Computed values

Compound	Space group	Case	Method	Remark	Result
silicon (Si)	-	substitutional Ni, net spin 0 μB at charge 0 and 1 μB at charge -1	HSE06	the spin is unsure; such energies were too low in their lab check	Eem^vert (e⁻ capture, initial q = 0) 0.34 eV; vertical photoionization energy for electron emission from charge state -1 0.68 eV; Eem for hole capture at q = -1 (vertical, if radiative) 0.46 eV; vertical absorption energy for exciting a valence band electron to the defect at charge 0 0.80 eV
substrate-free Hf0.5Zr0.5O2 film with a thickness of 3 cation layers, cut parallel to the (110) plane of the polar Pca21 crystal	-	polar axis c, Hf and Zr in alternate planes, bare	HSE06 on r2SCAN+rVV10 geometries	this method missed its lab check; it may have no barrier to the lower form; only metastable; the k-mesh can miss a band edge	bulk-based ionization potential (IP) of the surface with higher E_vac 6.57 eV; bulk-referenced ionization potential on the side with the lower vacuum level 6.54 eV
c-[C(C)CCHCHCHCH]* → CCHCHCHCHCC* on Mo(110)	-	-	rev-vdW-DF2	this method missed its lab check	barrier height from the adsorbed reactant to the transition state 0.92 eV
corundum (alumina)	-	Ga substitutional on Al, charge 0	r2SCAN	such values missed their lab check	mean initial-state O 1s binding energy shift of 3 atoms at 1.9 Å from the defect centre, relative to the pristine crystal 0.24 eV; mean initial-state O 1s binding energy shift of 3 atoms at 2.1 Å from the defect centre, relative to the pristine crystal 0.04 eV; mean initial-state O 1s binding energy shift of 3 atoms at 3.2 Å from the defect centre, relative to the pristine crystal 0.02 eV; mean initial-state O 1s binding energy shift of 3 atoms at 5.0 Å from the defect centre, relative to the pristine crystal 0.04 eV
bare W(110)	-	reaction HfCp2Cl2 → C10H9Cl2Hf* + H* (by C-H scission; HfCp2Cl2 = dichlorobis(cyclopentadienyl)hafnium) at a full inhibitor layer of acetic acid (bound by AcOH → C2H3O2* + ½ H2; 7.4 per nm²), less one molecule per cell,, 1.48 nm² cell	rev-vdW-DF2//r2SCAN+rVV10	not checked against measurements; from a constrained structure, not a true saddle	ETS relative to the separated reactants 4.17 eV; ΔETS, inhibited minus uninhibited surface, each at its best site 6.05 eV
polar orthorhombic (Pca21) ZrO2 with Mg on 3.12% of the cation sites and W on 3.12% of the cation sites	-	stress-free, one quasi-random Zr30MgWO64 cell	r2SCAN	-	mean static relative permittivity at constant strain 26.9; static dielectric constant for E ∥ a (long axis), clamped cell 22.3; ε22(0), electronic plus ionic, at fixed strain 28.9; ε33^S (static, polar axis c) 29.6
Rh2Si	#62	(101)-oriented surface, outer planes as cut: Si/Rh/Rh/Rh at depths of 0.0/0.2/0.5/0.7 Å, number 1 by rising energy of 2 such terminations, which differ deeper down, axes: 5.5 × 3.9 × 7.4 Å	optB88-vdW//rev-vdW-DF2	not checked against measurements	specific surface energy (at mid-range chemical potentials) 2.05 J/m²
clean Ru(0001) surface	-	band of the Si-C stretch of CH3 bonded to Si (mixed with the rock of CH3 bonded to Ru and Si; one mode per cell) at the reacting site before the step Cl* + SiMe3* → SiMe3Cl (earlier: SiMe3Cl dissociates at its bond to Cl), 1.0 nm² cell	rev-vdW-DF2	not checked against measurements	per-cell infrared absorption intensity for light polarized normal to the surface 1.7 km/mol
amorphous SiO2 with 4.1 OH per nm²	-	etch step (*O)2SiF2 + H2S(g) → (*O)SiF2(SH) + *OH (H2S breaking the Si-O back bond; once the site has reacted with 1 HF), at the Si that starts bonded to F at 1.57, F at 1.58, O at 1.60 and O at 1.61 Å, whose 1.61 Å bond breaks, 1.45 nm² cell	transition-state theory on rev-vdW-DF2//r2SCAN+rVV10	r2SCAN+rVV10 missed its lab check on barriers; one patch of a glass that a learned potential made; one site of one small amorphous model; the surface is metastable, as it has a lower form	log10 of the forward rate per vacant site (s⁻¹) from the gas at a reactant partial pressure of 1 Torr and 25 °C -18.4; log10 of the forward rate per vacant site (s⁻¹) from the gas at a reactant partial pressure of 1 Torr and 250 °C -9.8; log10 of the forward rate per vacant site (s⁻¹) from the gas at a reactant partial pressure of 1 Torr and 600 °C -5.0; log10(k/s⁻¹) for barrier crossing from the adsorbed state at 25 °C -14.3; log10(k/s⁻¹) for barrier crossing from the adsorbed state at 250 °C -3.3; log10(k/s⁻¹) for barrier crossing from the adsorbed state at 600 °C 2.5
substrate-free ZrO2 film with a thickness of 8 cation layers, cut parallel to the (110) plane of the polar Pca21 crystal	-	polar axis c, 1×2 cell, bare	one-shot HSE06 on r2SCAN+rVV10 orbitals and geometries	this method missed its lab check; the k-mesh can miss a band edge	ionisation energy from the bulk band edge (mean of both faces) 6.85 eV
dissociative electron ionisation of an isolated InHBr molecule into InBr⁺, atomic hydrogen and 2 outgoing electrons	-	-	B2GP-PLYP-D3(BJ)//ωB97X-D3(BJ)	not checked against measurements	thermochemical onset at 0 K 9.89 eV
aqueous conversion of [Hf(HO2)(O2)(OH)3(H2O)]²⁻ (distorted pentagonal bipyramidal, singlet, ligand bound by 3 O, protonated at O) to [Hf(HO2)(O2)(OH)3]²⁻ (trigonal prismatic, singlet, ligand bound by 3 O, protonated at O)	-	balanced by liquid water; ligand, in any protonation state: peroxide	ωB97M-V/SMD//B3LYP-D4 with no outer waters	not checked against measurements	standard Gibbs energy difference (products − reactants) at 25 °C -3.5 kJ mol⁻¹
substitutional N at the O site in amorphous InGaZnO4 quenched at 3 K/ps	-	at an O site originally bonded to Zn at 1.97 Å, In at 2.10 Å, In at 2.27 Å, In at 2.45 Å	r2SCAN	a learned potential made the glass; not checked against measurements, and a related check on crystals missed; one site in one model	(+1/−1) CTL above the VBM 0.89 eV
HfO2	Pca21	F on O's site, charge 0, spin 1/2, on the O site with 3 Hf at a mean 2.10 Å, about C1 symmetry, nucleus: Hf with 7 O at 2.06 to 2.25 Å, 3.16 Å from the atom with the most spin	PBEsol on HSE06 geometries	this charge is never the stable one; the electron may be partly the host's own	Voronoi atomic spin population ρ 0.195 electrons
a-InGaZnO (In:Ga:Zn = 5:1:3)	-	O atom (bonded to 2 In and 1 Ga at 1.83 to 2.20 Å), defect-free, quenched sample 1	r2SCAN with semicore states	such values missed their lab check; a learned potential made the glass	¹⁷O C_Q 4.49 MHz
aqueous cleavage of the Sn-O bond of Sn(OH)3-OZn(OH)(H2O)2 (a cluster model of an oxide of In, Ga, Zn or Sn, such as IGZO or ITO) by OH⁻	-	3 further explicit waters, etchant at 1 mol/L, hydrolysis	ωB97M-V/SMD//B3LYP-D4	this method missed its lab check; the metal has fewer neighbors than in many solids, so may react far more easily than its film; the metal may hold too few waters; ωB97M-V's barriers on metals are below measured ones; forms with a further bridge, which can be much lower, were left out	gas-phase electronic component of the free-energy barrier at 25 °C 53.1 kJ mol⁻¹; implicit solvation term in ΔG‡ (25 °C) 7.0 kJ mol⁻¹; ΔZPVE term in ΔG‡ (25 °C) -2.6 kJ mol⁻¹; thermal enthalpy term ΔH‡_therm of the Gibbs energy of activation at 25 °C 0.3 kJ mol⁻¹; −TΔ‡S (25 °C) -2.4 kJ mol⁻¹